Calculated properties

Crystal, Symmetry, Theory, Result
NaCrZr2F11, C2/m, r2SCAN+U shifted to the HSE06 gap, photon energy at which the direct absorption coefficient reaches 1 μm⁻¹ 3.91 eV; calculated absorption onset relative to the band gap 0.55 eV; photon energy at which the direct absorption coefficient reaches 10 μm⁻¹ 5.67 eV; direct-transition absorption coefficient α(589 nm) 0.00 per μm; ideal solar cell efficiency for a 0.5 μm thick absorber with direct absorption only 0.1 %
La2Ru2Si2C, C2/m, r2SCAN, bulk modulus B 106 GPa
LaInTeO6, P312, r2SCAN, number of electrons in occupied 5d states per La atom 1.0; occupied La 5d band center relative to the valence band maximum -2.51 eV; number of electrons in occupied 4f states per La atom 0.2; occupied La 4f band center relative to the valence band maximum -1.48 eV; number of electrons in occupied 5s states per In atom 0.5; occupied In 5s band center relative to the valence band maximum -4.57 eV
Mg6RhPt2, P-3m1, r2SCAN, small-sphere absorption in water over the 400–700 nm range 22 μm²/μm³; small-sphere absorption in water over the 700–1350 nm range 4.6 μm²/μm³
gamma′-NbCo3, -, r2SCAN, "unscreened Drude plasma frequency ħω_p 4.33 eV; lowest plasmon frequency 10.11 eV; solar absorptivity of the opaque material 38 %; luminous transmittance T_lum for a 10 nm thin film 8 %; mean ε2 over 800–2500 nm (interband only, no Drude term) 24"
Ba3InRu2O9, P-3m1, r2SCAN, shortest Ru–O distance 1.95 Å; shortest In–O distance 2.14 Å; shortest Ba–O distance 2.87 Å
V3WMn2, P4/mmm, r2SCAN, heat of formation -0.15 eV atom⁻¹
SCl2, P2_12_12_1, r2SCAN+rVV10, VB1–VB2 splitting 0.00 eV